Ga₃BP₃Bi (space group Amm2); r2SCAN+D3(BJ); lowest zone-centre optic mode frequency (negative when imaginary): 66.89 cm^-1
InGa4BSb6 (space group P3m1); r2SCAN; lowest zone-centre optic mode frequency (negative when imaginary): 28.72 cm^-1
CdCaBaTe₃ (space group Cmcm); r2SCAN; lowest zone-centre optic mode frequency (negative when imaginary): 26.54 cm^-1; orientationally averaged electronic relative permittivity ε_r,∞: 6.417; static refractive index n(0) averaged over directions: 2.533
GaAl₂CuLa (space group I4mm), -1.5% biaxial strain in the (001) plane; r2SCAN; lowest zone-centre optic mode frequency (negative when imaginary): 109.9 cm^-1
CsIBr₂ (space group R-3m); HSEsol; lowest zone-centre optic mode frequency (negative when imaginary): 36.66 cm^-1
chalcopyrite InAgTe₂, at 1 GPa; r2SCAN; lowest zone-centre optic mode frequency (negative when imaginary): 26.09 cm^-1
Rb2CdCl2Br2 (space group I4/mmm); PBEsol; lowest zone-centre optic mode frequency (negative when imaginary): 41.20 cm^-1; orientationally averaged electronic relative permittivity ε_r,∞: 3.109; static refractive index n(0) averaged over directions: 1.763; birefringence (n_e − n_o): 0.003
Ba4P2ClBr (space group P2/m); PBEsol; lowest zone-centre optic mode frequency (negative when imaginary): 51.68 cm^-1
LaPtI (space group P-3m1), +2.25% biaxial strain in the (0001) plane, other dimensions held; rev-vdW-DF2; lowest zone-centre optic mode frequency (negative when imaginary): 40.44 cm^-1
PdAlSn (space group F-43m); HSE03; lowest zone-centre optic mode frequency (negative when imaginary): 172.3 cm^-1
Sr5Sb2OTe (space group P4/mmm); SevenNet-0 (machine-learned potential); lowest zone-centre optic mode frequency (negative when imaginary): 20.76 cm^-1
Zn₂Be₂Se₃Te (space group R3m); PET-OMAD-S (machine-learned potential); lowest zone-centre optic mode frequency (negative when imaginary): 37.12 cm^-1
BSi₂As (space group I-42d), +0.5% biaxial strain in the (100) plane; SOGGA; lowest zone-centre optic mode frequency (negative when imaginary): 139.7 cm^-1
FePdOTe (space group P4/nmm), -0.5% uniaxial strain along [110]; r2SCAN (remark: doubtful: it relaxed to a cell whose proportions differ from the given one's by over 8%); lowest zone-centre optic mode frequency (negative when imaginary): 40.18 cm^-1
AlB4As5 (space group R3m); r2SCAN; lowest zone-centre optic mode frequency (negative when imaginary): 70.84 cm^-1
Cu₅Si (space group P-62m); r2SCAN; lowest zone-centre optic mode frequency (negative when imaginary): 121.3 cm^-1